gaseous CrO2F⁺, singlet, cation of: fluorodioxochromium by ωB97X-D3(BJ) → zero-point energy 0.264 eV
4H-SiC [P63mc], I on C's site, 4H polytype, hexagonal (h) C site, charge +3, no free-carrier scattering, 1e20 defects/cm³, averaged over directions by HSE06 (partly with r2SCAN force constants) + T-matrix and Boltzmann transport (remark: the same calculation in r2SCAN missed its lab check on dopants that give free carriers; the defect's scattering is probably a little low; from a small supercell, whose images affect the defect strongly) → reduction of the lattice thermal conductivity at 300 K 70 %, added thermal resistivity at 300 K 4.9 m K/kW
isolated neutral B–F diatomic system, lowest-energy state found, separate α and β spatial orbitals by scalar-relativistic r2SCAN → net number of unpaired spins (0.7 Å apart) 0.00, net number of unpaired spins (0.8 Å apart) 0.00, net number of unpaired spins (0.9 Å apart) 0.00, net number of unpaired spins (1 Å apart) 0.00, net number of unpaired spins (1.1 Å apart) 0.00
Mg_In with added H near the a-HfO2/a-In2O3 interface, 3.0 Å into the a-In2O3 from interface 1 by HSE (remark: one site in one model) → net spin moment (charge state 0) 0.00 μB
dissociative electron attachment to gas-phase GaBr2I yielding GaBrI⁻ + Br by ωB97M-V//ωB97X-D3(BJ) (remark: not checked against measurements) → thermochemical threshold energy at 0 K 0.16 eV
In-Ga-Zn oxide (amorphous, 5:1:6 metal atomic ratio), O atom (neighbours Zn at 1.93 Å (which has 4 O), Zn at 1.96 Å (4 O), In at 2.09 Å (6 O)), undefected host, quenched structure no. 3, broadening width 1 eV, energies corrected to reproduce the experimental peak in ZnO by r2SCAN with a full core hole (remark: such values missed their lab check; a learned potential made the glass) → onset of the O K-edge absorption (where the cross-section reaches 0.25 Mb) 531.41 eV, centroid of the O K-edge absorption (over 528 to 548 eV) 538.52 eV, peak energy of the O K-edge absorption (1st of 3 peaks) 533.5 eV, peak energy of the O K-edge absorption (2nd of 3 peaks) 537.2 eV, peak energy of the O K-edge absorption (3rd of 3 peaks) 540.8 eV
amorphous SiO2 with an OH coverage of 4.1 nm⁻², etch step (*O)3SiF + HCl(g) → (*O)2SiClF + *OH (HCl breaking the Si-O back bond), initial bond lengths at one Si site: Si–F 1.59 Å, Si–O 1.60, 1.63, 1.63 Å, cell area 1.45 nm² by rev-vdW-DF2//r2SCAN+rVV10 (remark: not checked against measurements; one patch of a glass that a learned potential made; one site of one small amorphous model; the reference surface relaxed to a lower form; the surface is metastable, as it has a lower form) → adsorption energy before reaction (negative if bound) -0.42 eV, reaction energy (from the separated reactants to the product) -0.46 eV, reaction energy (from the separated reactants to the product, at the best site found) -1.02 eV
In2O3 with an amorphous structure, O atom (bonded to 4 In; 3.67 Å from the defect) at an O vacancy (charge +2; the missing O was bonded to 4 In; nearest metals In at 2.1 Å, In at 2.2 Å, In at 2.9 Å, In at 3.0 Å and In at 3.9 Å) by r²SCAN (remark: not checked against measurements; a learned potential made the glass; without the cell's charged background, about 0.2 eV higher per unit of positive charge; with the core hole its sign may differ) → initial-state O 1s binding-energy shift (relative to its element's mean in the defect-free film) 0.32 eV, initial-state O 1s binding-energy shift (relative to the same atom without the defect) -0.13 eV
cobalt silicide (CoSi2) [Fm-3m, cubic], shear displacement of 1/2[1-10] across the (111) slip plane, slip between the closely spaced atomic planes, d = 0.77 Å by PBEsol on r2SCAN geometries (remark: not checked against measurements) → unstable stacking fault energy (also relaxed sideways) 2428 mJ/m²
beryllium-doped R3m InGaZnO4 with a dopant concentration of 3.1×10²¹ cm⁻³ (25% of the zinc sites), crystal with separate Ga and Zn layers, neutral dopants in a periodic supercell, undoped r2SCAN lattice parameters, without SOC by HSE06 on r2SCAN geometries (remark: not checked against measurements) → band velocity relative to the undoped band's (corrected for the array's band folding, conduction band, at the level that one electron per dopant would reach) 0.97, spectral weight kept by the unfolded band (conduction band, at the level that one electron per dopant would reach) 95 %, share of the band on Be (conduction band, at the level that one electron per dopant would reach) 0.8 %, share of the band on the replaced atom before doping (conduction band, at the level that one electron per dopant would reach) 2.0 %
Rh [Fm-3m, cubic], freestanding (110) thin film (t = 0.67 nm), 5-atomic-layer slab, ordered O adsorption on the top side at a coverage of 9.8 × 10¹⁴ atoms/cm² by PBEsol on rescaled r2SCAN geometries (remark: functionals differ widely on its moments) → density of states at the Fermi level (per atom of the conductor) 1.80 states/(eV atom)
HF on Si(100)-(2×1) bearing an OH–H pair on every dimer in the same-side (non-alternating) arrangement along the row, molecularly adsorbed at 0.85 per nm² by r2SCAN+rVV10 → deformation energy of the surface 0.05 eV, deformation energy of the adsorbate 0.06 eV, interaction energy of the deformed adsorbate and surface -0.84 eV, nonlocal dispersion term of the adsorption energy -0.06 eV, zero-point energy change on adsorption 0.08 eV, highest harmonic wavenumber of the adsorbate 3082 cm-1